amorphous Si3N4 with 4.3 NH2 and 4.3 NH per nm², etch step (*N)2SiF2 + HCl(g) → (*N)SiClF2 + *NH (HCl breaking the Si-N back bond; once the site has reacted with 1 HF), at the Si that starts bonded to F at 1.59, F at 1.60, N at 1.71 and N at 1.73 Å, whose 1.71 Å bond breaks, 1.16 nm² cell by rev-vdW-DF2//r2SCAN+rVV10 (remark: not checked against measurements; its edge-sharing tetrahedra may be unusually reactive; one patch of a glass that a learned potential made; one site of one small amorphous model; the surface is metastable, as it has a lower form) → ΔE (separated reactants → product) -0.26 eV
gas-phase reaction Ir(hfac)(CO)2 + NH3 → IrH(hfac)(NH2)(CO)2, hfac: hexafluoroacetylacetonate by ωB97X-D3(BJ) → Ir partial charge in the first reactant (Hirshfeld scheme) 0.10 e, reacting N-H bond distance in reactant 2 1.01 Å, BO_Mayer(N–H) of the reacting bond in reactant 2 1.00, Hirshfeld charge on N in the second reactant -0.33 e
a free-standing (111) film of 6 cation layers cut from polar orthorhombic (Pca21) HfO2, polar axis c, with 1 × (OH⁻ added on the positive face and H⁺ added on the negative face), doped with 1 Al for Hf and 1 interstitial H per 45 Å² cell, dopants in the middle layers by LDA on r2SCAN+rVV10 geometries (remark: not checked against measurements; sensitive to the arrangement of H; its sign can depend on which middle layer the dopants took) → dopant-induced shift in the vacuum-level step ΔE_vac (P+ surface minus P− surface) -0.20 eV
the aqueous cleavage of the Si-N bond of SiF3-NHSiH3 (a cluster model of silicon nitride) by HF, 4 further explicit waters, etchant at 1 mol/L, associative path by ωB97M-V/SMD//B3LYP-D4 (remark: this method missed its lab check) → G(INT3, adduct) − G(separated reactants) at 25 °C -57.3 kJ mol⁻¹, G_rel of TS4 (Si-N scission, H transfer, T = 25 °C, isolated reactants as zero) -11.4 kJ mol⁻¹, product-complex free energy at 25 °C, referenced to the free reactants -60.5 kJ mol⁻¹
one adsorbed Hf atom on an Pd(100) substrate by DFT-PBEsol (remark: the same calculation in r2SCAN+rVV10 missed its lab check on metal adatoms) → adatom binding energy relative to the free atom (negative = bound) -9.037 eV
substitutional Pd at the Ni site 1.4 Å below the Al-terminated NiAl(100) surface by r2SCAN+rVV10 on rescaled rev-vdW-DF2 geometries (remark: the same calculation in rev-vdW-DF2 missed its lab check on pure metals; the clean slab may be magnetic) → reaction energy for substituting Pd for Ni, consuming solid Pd and forming ferromagnetic solid Ni -0.18 eV
O vacancy with 2 N in place of 2 O beside it near the interface of orthorhombic HfO2(100) on amorphous SiO2, offset 0.3 Å from interface no. 1 toward the interior of the orthorhombic HfO2 by DFT-HSE06 (remark: one site in one model) → net magnetic moment (spin only) in charge state +3 1 μB, largest Hirshfeld atomic magnetic moment, on N, in charge state +3 0.56 μB
Al3Ru2 in I4/mmm, S bound to the Ru vacancy by RPBE on rescaled r2SCAN geometries (remark: not checked against measurements) → log₁₀ c_v for 50% S trapping at 100 °C (c_v in vacancies per host atom) -40.4, log₁₀ c_v for 50% S trapping at 400 °C (c_v in vacancies per host atom) -22.7, log₁₀ c_v for 50% S trapping at 800 °C (c_v in vacancies per host atom) -14.5
tetragonal TiSrO3 in I4/mcm, Ni substitutional on Ti (Ni_Ti), charge -2, spin 1, about C4h symmetry, nucleus: O with 1 Ti at 1.82 Å, 1 Ni at 2.04 Å and 4 Sr at 2.70 to 2.76 Å, 2.04 Å from the atom with the most spin, mean of 6 alike by DD-PBE0 on HSE06 geometries (remark: some of the distortion may be the host's own) → a_iso(¹⁷O) -25.2 MHz, anisotropic part b of the ¹⁷O hyperfine interaction (A∥ = a_iso + 2b) -4.08 MHz, ¹⁷O quadrupolar coupling constant C_Q -1.07 MHz, spin density integrated over the atom's Voronoi cell 0.040 electrons
amorphous In-Zn-O with In:Zn = 1:1, In atom (with a share of the trapped electrons; neighbours O at 2.15, 2.26, 2.28 and 2.31 Å; nearest metal Zn at 2.63 Å; 3.48 Å from the defect) at interstitial H (charge -1; as a hydroxyl; nearest metals Zn at 2.5 Å, Zn at 2.5 Å, In at 2.6 Å, In at 2.9 Å and In at 3.1 Å) by HSE06 ΔSCF on r2SCAN geometries (remark: not checked against measurements; a learned potential made the glass; it may ionize in a larger cell; metals trap two of the electrons, and in HSE06 such forms are almost never as stable as charge +1; includes a lasting rearrangement of the glass; without the cell's charged background, about 0.2 eV higher per unit of positive charge) → ΔBE(In 3d) relative to the In mean in the defect-free film -0.30 eV
monolayer Si2STe in the SnS structure, Si and S on top, Si and Te at the bottom, undisplaced configuration, polar-phase lattice constants by DFT-PBEsol (remark: not checked against measurements; the gap closes away from the polar form, so it's sensitive to the k-mesh; the gap closes, so it's sensitive to the k-mesh) → energy relative to the polar phase 210.74 meV per 4-atom cell
the aqueous cleavage of the Si-N bond of Si(NHSiH3)(NH2)2-NH2 (a cluster model of silicon nitride) by HF, 3 further explicit waters, etchant at 1 mol/L, associative path by LC-ωPBE-D3(BJ)/SMD//B3LYP-D4 (remark: this method missed its lab check; ωB97M-V's Si-N barriers are far below those from measured etch rates) → Gibbs free energy barrier at 25 °C (largest rise from the reactants or any preceding minimum, including off-path minima) 28.9 kJ mol⁻¹, log10 of the Eyring rate constant per bond (s⁻¹) at 25 °C and 1 M etchant 7.7
clean Mo(110), reacted TiI4 (split into I3Ti (on Mo) and I (on Mo)), surface coverage 0.89 nm⁻² by r2SCAN on r2SCAN+rVV10 geometries (remark: other products may be lower) → adsorbate-modified work function 3.66 eV
added Ag atom in a-HfSiO4, midgap Fermi level by DFT-r2SCAN (remark: not checked against measurements; a learned potential made the glass) → preferred charge state 1 e
amorphous indium gallium zinc oxide with an atomic ratio of In:Ga:Zn = 2:1:1, O atom (neighbours Ga at 1.83 Å (which has 4 O), In at 2.19 Å (5 O), In at 2.21 Å (6 O), In at 2.58 Å (6 O)), defect-free, melt-quenched sample 5, broadened by 1 eV, energy scale aligned to the experimental peak of ZnO by LAK with a full core hole on r2SCAN geometries (remark: not checked against measurements; a learned potential made the glass) → absolute height of the 1st of 3 peaks in the oxygen K-edge absorption spectrum 0.99 Mb, O K-edge XAS peak cross-section (peak 2 of 3) 0.98 Mb, absolute height of the 3rd of 3 oxygen K-edge absorption peaks 0.40 Mb
the aqueous cleavage of the Si-Cl bond of SiH3-Cl by HF, 3 further explicit waters, etchant at 1 mol/L, associative path by ωB97M-V/SMD//B3LYP-D4 (remark: this method missed its lab check; no saddle was found, so a constrained structure stands in for it) → ΔG_TS2 relative to the free reactants (Si-Cl breaking, T = 25 °C) 12.5 kJ mol⁻¹
amorphous indium gallium zinc oxide with an atomic ratio of In:Ga:Zn = 1:4:1, Zn atom (bonded to 4 O; 3.13 Å from the defect) at an O vacancy holding one H (charge -1; as H on metal; the missing O was bonded to 1 In, 1 Ga and 1 Zn; nearest metals Zn at 2.2 Å, Ga at 2.2 Å, In at 2.5 Å, Ga at 2.8 Å and Zn at 3.1 Å) by LAK on r2SCAN geometries (remark: such values missed their lab check; a learned potential made the glass; it may ionize in a larger cell; metals trap two of the electrons, and in HSE06 such forms are almost never as stable as charge +1) → QCC C_Q for Zn-67 -17.9 MHz
the reaction Al(N(CH3)2)(EtCp)* → Al(EtCp)* + N(CH3)2* on Al-terminated Ni2Al3(10-11) by harmonic transition-state theory on rev-vdW-DF2 (remark: this method missed its lab check on barriers) → log₁₀ of the forward rate constant k_f (s⁻¹) at 200 °C 5.8, log₁₀ of the forward rate constant k_f (s⁻¹) at 300 °C 7.1, log₁₀ of the forward rate constant k_f (s⁻¹) at 400 °C 8.0, log10 of the site-normalized backward rate constant in s⁻¹ at unit coverages, 300 °C 5.8
Be-doped zincblende AlN (18.8% cation substitution) with charge-compensating vacancies on 6.25% of the N sites, fully relaxed Al39Be9N45 supercell, one special quasi-random structure by DFT-r2SCAN (remark: not checked against measurements) → a lattice parameter 4.335 Å
amorphous phase of InGaZnO4 (3 K/ps quench), O atom (bonded to 1 In, 1 Ga and 1 Zn; 3.60 Å from the defect) at interstitial H (charge -1; as H on metal; nearest metals Zn at 1.6 Å, Ga at 1.7 Å, Zn at 3.0 Å, Ga at 3.2 Å and In at 3.3 Å) by DFT-r2SCAN (remark: not checked against measurements; a learned potential made the glass; usually not the lowest form at this charge; without the cell's charged background, about 0.2 eV higher per unit of positive charge; with the core hole its sign may differ) → O 1s BE shift (initial state only) vs. mean O BE of the defect-free film 0.51 eV, initial-state chemical shift of the O 1s XPS binding energy from the same atom's defect-free value -0.01 eV
rutile cell of 8 TiO2 formula units with 1 Ti replaced with Mg and 1 O atom removed, film orientation: (110), in-plane lattice: clamped to MoO2, space group: P1, configuration: lowest in energy found by r2SCAN+rVV10 (remark: not checked against measurements; for one orientation of the dopants; the film keeps a shear from its dopants' order) → in-plane strain ε_a imposed through the basal lattice constant (tensile > 0) 5.43 %, in-plane strain imposed via lattice parameter c (positive = tensile) -6.75 %
GaN in P6_3mc, ordered Sc-for-Ga substitution (1 per 4 Ga sites), B4 (wurtzite) lattice, electrically neutral P3m1 cell of Ga3ScN4, layered ordering with all-Sc (0001) planes, [-12-10] shear deformation on (10-10), all other stresses held at zero by DFT-r2SCAN (remark: a metastable form, as the cell has a lower one with no load) → Ga-N bond length (most elongated bond of this type) under a shear strain of 17.5% 2.037 Å, Ga-N bond length (most elongated bond of this type) under a shear strain of 21% 2.047 Å, Ga-N bond length (most elongated bond of this type) under a shear strain of 23.1% 2.053 Å, Ga-N bond length (most elongated bond of this type) under a shear strain of 24.5% 2.057 Å, Ga-N bond length (most elongated bond of this type) under a shear strain of 26.2% 2.062 Å, Ga-N bond length (most elongated bond of this type) under a shear strain of 28% 2.067 Å
MoBr4 + SiH3 → MoBr3 + SiH3Br reaction with all species adsorbed on Si-terminated Mo5Si3(110) by r2SCAN+rVV10//rev-vdW-DF2 (remark: the same calculation in rev-vdW-DF2 missed its lab check; close to its periodic image, so may depend on the cell's size) → E_act vs. separately adsorbed reactants 1.20 eV
stibnite Sb2S3 in Pnma, Ag on Sb's site, on the 4c site with 6 S neighbours at a mean 2.84 Å by DFT-HSE06 (remark: less sure for a partly filled d or f shell; a charge may not be stable) → ε(2+/+) − E_v 0.18 eV, E_c − ε(2+/+) 1.65 eV, ε(+/0) − E_v 0.27 eV, E_c − ε(+/0) 1.56 eV
gaseous AsI3, name: arsenic triiodide by binary-encounter-Bethe (BEB) theory on Hartree-Fock orbitals with an ωB97M-V threshold (remark: this method missed its lab check) → maximum total electron-impact ionization cross section 19.2 Å²
gas-phase adduct of Ta(CH3)3Cl2 with SiH3N(CH3)2 preceding ligand exchange to Ta(N(CH3)2)(CH3)3Cl and SiH3Cl, multiplicity: singlet by PBE0-D3(BJ)//ωB97X-D3(BJ) (remark: not checked against measurements) → enthalpy relative to the separated reactants at 298 K -10.9 kJ mol⁻¹
alpha-Al2O3 in R-3c, vacancy–La complex (v_O–La_Al), net charge +2 e by DFT-r2SCAN → Bader atomic charge at a single O site (distance to defect centre: 5.1 Å) -1.67 e
bare RuAl(110), ordered monolayer of the sulfonic acid C10H5F17O3S (R-SO3H → RSO3* + ½ H2, R = 1H,1H,2H,2H-perfluorodecyl), 2.28 molecules per nm², 2 per cell by BEEF-vdW on rev-vdW-DF2 geometries (remark: this kind of calculation missed its lab check; r2SCAN+rVV10's magnetism here may be an artefact; such changes were mostly too negative) → work function change upon coating -0.19 eV
product complex of the gas-phase reaction Hf(CH3O)(MeCp)2(CH3) + SiH(NH2)3 → HfH(MeCp)2(CH3) + Si(NH2)3(OCH3), singlet; second reactant: a molecular model of a hydride on nitride; surface modeled: silicon nitride by ωB97X-D3(BJ) → Hf-O bond length (bond that breaks during the reaction) 3.85 Å, Mayer bond order of the Hf–O bond broken in the reaction 0.00, Si-H bond length (bond that breaks during the reaction) 3.16 Å, Mayer bond order of the Si–H bond broken in the reaction 0.00, d(Hf–H) for the bond formed by the reaction 1.88 Å, MBO(Hf–H) for the bond formed during the reaction 0.91
amorphous In-Ga-O with In:Ga = 1:5, O atom (neighbours Ga at 1.84 Å (which has 4 O), Ga at 1.89 Å (4 O), Ga at 1.95 Å (5 O); 2.39 Å from the defect) at an O vacancy holding one H (charge +1; as H on metal; the missing O was bonded to 4 Ga; nearest metals Ga at 1.9 Å, Ga at 2.2 Å, Ga at 2.3 Å, Ga at 2.5 Å and Ga at 3.3 Å) by DFT-r2SCAN (remark: such values missed their lab check; a learned potential made the glass) → ¹⁷O quadrupolar coupling constant C_Q 6.53 MHz, EFG tensor asymmetry 0.43
O vacancy near the Si(001)/SiO2 boundary (model no. 3), 5.7 Å into the amorphous SiO2 from interface 1, total charge 0, reaction: Si-Si + H2O → Si-OH + H-Si by r2SCAN + harmonic transition-state theory (remark: one path at one site in one model; only H's modes are counted, with one too many at the saddle; no tunnelling; not checked against measurements) → factor by which the forward reaction is faster with hydrogen than with deuterium at 125 °C 1.8, factor by which the forward reaction is faster with hydrogen than with deuterium at 400 °C 1.4, KIE (k_H/k_D) of the reverse reaction at 125 °C 0.9, KIE (k_H/k_D) of the reverse reaction at 400 °C 1.0
H2SO4-induced splitting of In(OH)2(H2O)-OIn(OH)2(H2O) (In2O3 model cluster) at its In–O bond under aqueous conditions, 3 additional explicit water molecules, 1 M preassociated etchant, incoming ligand binds to the metal first by ωB97M-V/SMD//B3LYP-D4 (remark: this method missed its lab check; the metal has fewer neighbors than in many solids, so may react far more easily than its film; the metal may hold too few waters; ωB97M-V's barriers on metals are below measured ones; forms with a further bridge, which can be much lower, were left out) → effective activation Gibbs energy at 25 °C (maximum rise above the lowest preceding minimum, reactants included) 53.0 kJ mol⁻¹, base-10 logarithm of the per-bond Eyring rate in s⁻¹ at 25 °C and a pre-associated etchant concentration of 1 mol L⁻¹ 3.5